Computed values

Cd4 Sc6 Si1 Zn1 (space group Amm2); DFT-r2SCAN; average distance between Cd and its 8 nearest neighbours: 3.003 angstrom